{"formula": "CoSi", "sg": "P213", "case": "free-standing 0.66 nm thick (100) film, 12 atomic layers, both faces Co/Si-terminated and cut 0.87 Å above the next Co/Si layer, with 5.2 Cl atoms/nm² adsorbed in an ordered layer on the top face", "xc": "r2SCAN", "remark": "magnetic here, unlike the bulk, perhaps spuriously", "adsorption height of Cl relative to the highest film atom [angstrom]": 1.90, "smallest Cl adatom–Si nearest-neighbour separation [angstrom]": 2.21, "smallest Cl adatom–Co nearest-neighbour separation [angstrom]": 2.38}